PBEsol on rescaled r2SCAN geometries run on single O atom inserted into amorphous Mo2C, in one cell, at the highest saddle of the easiest endless path, with nearby atoms Mo 1.96, Mo 1.99, Mo 2.16, C 2.24, Mo 2.40 Å away, without zero-point energy (remark: not checked against measurements; for H in metallic glasses such barriers are mostly above the measured ones; a learned potential made the glass) finished: activation energy Q_p for permeation from gaseous triplet O2 on a per-atom basis = 0.11 eV, E_a,diff = 2.60 eV
ωB97M-V/C-PCM//B3LYP-D4 run on Si–O bond cleavage in Si(OH)F2-OSiH3 (a cluster model of SiO2) by H2PO4⁻ in aqueous solution, 3 further explicit waters, etchant at 1 mol/L, associative path (remark: this method missed its lab check; the change with temperature is unreliable) finished: log10 of the Eyring rate constant per bond (s⁻¹) at 80 °C and 1 M etchant = 6.9, log10 of the Eyring rate constant per bond (s⁻¹) at 160 °C and 1 M etchant = 6.2
DFT (r2SCAN) run on low-density amorphous InGaZnO4 (4.75 g/cm³), In atom (neighbours O at 2.02, 2.06, 2.07 and 2.11 Å; nearest metal Ga at 3.13 Å; 2.48 Å from the defect) at an O vacancy (charge +2; the missing O was bonded to 1 In and 2 Ga; nearest metals In at 2.5 Å, Ga at 2.6 Å, Ga at 2.8 Å, Zn at 3.3 Å and Zn at 3.3 Å) (remark: not checked against measurements; a learned potential made the glass; without the cell's charged background, about 0.2 eV higher per unit of positive charge; with the core hole its sign may differ) finished: In 1s XPS binding energy shift (initial-state approximation) referenced to the mean of all In sites in the defect-free film = 0.85 eV, In 1s binding energy shift in the initial-state approximation, relative to the same atom without the defect = 0.61 eV
DFT (r2SCAN) run on ordered Hf0.5Zr0.5O2 (P21), sodium-for-zirconium substitution (NaZr), an ordered alloy (remark: this charge state isn't settled) finished: Na–O nearest-neighbour bond length for charge +1 = 2.10 Å, off-center displacement of Na (charge state +1) = 0.29 Å
DFT (PBEsol) run on La-Ta co-doped m-ZrO2 (P21/c), 3.12 cat% La and 3.12 cat% Ta, stress-free, one quasi-random Zr30LaTaO64 cell (remark: not checked against measurements) finished: average ion-clamped dielectric constant ε_∞ = 5.33
rev-vdW-DF2 run on CH4* → CH3* + H* on the Si-terminated NiSi2(111) surface (remark: not checked against measurements) finished: energy of reaction with all species adsorbed separately = -0.41 eV
DFT (r2SCAN) run on tantalum metal (Im-3m), silicon interstitial migration (remark: not checked against measurements; activation energies built on it missed their lab check) finished: E_m (3D) = 0.44 eV
RPBE run on Cu GB diffusion in fcc Au (along the Σ7 (321)[-111] symmetric tilt GB) (remark: the same calculation in r2SCAN missed its lab check) finished: activation energy Q for diffusion parallel to [-111], incl. any defect formation = 0.59 eV, activation energy Q for diffusion parallel to [1-45], incl. any defect formation = 0.65 eV